{"formula": "Y4Th3RuGe2Si10", "sg": "#6", "xc": "DFT (r2SCAN)", "theoretical density [g/cc]": 6.42, "cohesion energy [eV per atom]": 5.47, "total DOS at the Fermi energy [per eV per atom]": 0.346}